Calculated properties

Q: What does BEEF-vdW give for D022 TaNi₃ (I4/mmm) (remark: without LO-TO splitting)?
A: The highest optical phonon frequency at Γ is 243 cm⁻¹.

Task: estimate the r2SCAN result for CaAg2Ge2 (I4/mmm) (+2% uniaxial strain along [110]) (remark: without LO-TO splitting).
Answer: highest optical phonon frequency at Γ 257 cm⁻¹